First-principles data

[HSE06-D3(BJ)//r²SCAN+rVV10] α-cristobalite SiO2(101) with 4.9 single silanols per nm², reaction O-AlBr2* + H2O → O-AlBr(OH)* + HBr (co-reactant's ligand exchange; following O-H* + AlBr3 → O-AlBr2* + HBr; the grafted Al is bonded to one O and one OH of the surface), 1.63 nm² cell (remark: not checked against measurements): reaction energy (from the separated reactants to the separated products) = 0.65 eV, reaction energy (from the separated reactants to the separated products, at the best site found) = 0.20 eV
[RPBE//rev-vdW-DF2] the reaction cyclo[CCCH2CHCHCHCHCH]* + O* → cyclo[CCCH2CHCCHCHCH]* + OH* on Rh(100) (remark: not checked against measurements): reaction energy (each species adsorbed separately) = -0.06 eV
[rev-vdW-DF2//r²SCAN+rVV10] otherwise clean Ge(001)-2×1 with in-plane strain ε∥ = −1.5%, reaction GeH3* → GeH2* + H* (decomposition of an adsorbed fragment; the group's H moves to a surface Ge atom that is three or more bonds from its site) at the two atoms of one dimer (Ge-GeH3 and Ge-H), 2.48 nm² surface cell (remark: not checked against measurements): reaction energy = 0.51 eV, reaction energy (to the product, at the best site found) = -0.28 eV
[rev-vdW-DF2//r²SCAN+rVV10] Si(100)-2×1 with the dangling bond of every dimer atom saturated by one I, etch step (*Si)2(*SiI)SiI + H(g) → Si-H-Si, with the radical bridging the two atoms whose bond has parted (H• breaking the Si-Si back bond), 1.18 nm² surface cell (remark: not checked against measurements; includes the strain of a crowded layer): reaction energy (from the separated reactants to the product) = -1.14 eV
[r²SCAN+rVV10] non-crystalline Si2N2O with functional groups at areal densities of 1.7 nm⁻² (NH2), 3.4 nm⁻² (OH) and 3.4 nm⁻² (NH), etch step (*N)(*O)2SiF + HCl(g) → (*N)(*O)SiClF + *OH (HCl breaking the Si-O back bond), reacting Si (pre-reaction bonds Si–F 1.59, Si–O 1.62/1.62, Si–N 1.70 Å), 1.62 Å bond broken, 1.18 nm² slab cell (remark: not checked against measurements; its edge-sharing tetrahedra may be unusually reactive; one patch of a glass that a learned potential made; one site of one small amorphous model; the surface is metastable, as it has a lower form): reaction energy (from the separated reactants to the product) = 0.14 eV
[RPBE//r²SCAN+rVV10] InP (110) surface, no adsorbates, etch step *PH2 + *PH → *P + PH3(g) (PH3 forming from PH2 and a neighbouring PH; once the site has reacted with 3 HF), 1.47 nm² surface cell (remark: not checked against measurements; other bonds change too; the initial surface may have a lower form; the reference surface relaxed to a lower form): reaction energy (to the separated products, at the best site found) = 0.71 eV
[RPBE//r²SCAN+rVV10] Ge monolayer on Si(001)-(2×1), bare except at the reaction site, reaction PHC(CH3)3* → PH* + H* + CH2C(CH3)2(g) (β-hydride elimination; the group's β H atom goes to a surface Ge atom that is two bonds from its site) at the two atoms of one dimer (Ge-PHC(CH3)3 and Ge-H), 2.36 nm² surface cell (remark: not checked against measurements): reaction energy (to the separated products) = 0.75 eV, reaction energy (to the adsorbed products, before desorption) = 0.99 eV, desorption energy of the gaseous product = -0.24 eV
[PBE0-D3(BJ) on r²SCAN+rVV10 geometries] amorphous InGaZnO4, reaction Ga-O + HBr → Ga-Br + H-O of one molecule with one Ga-O bond, at one 1.91 Å bond picked for a low product, with the attacked Ga bonded to 5 O, and the leaving O to 3 Ga at angles of 125° and 131° to the bond (remark: the same calculation in r2SCAN+rVV10 missed its lab check on reaction energies; a learned potential made the glass; other bonds change too; the search is unsure in glasses with a metal; the molecule falls apart with no barrier; includes a lasting rearrangement of the glass): reaction energy (from the free gas and the empty glass, negative if favourable) = -0.64 eV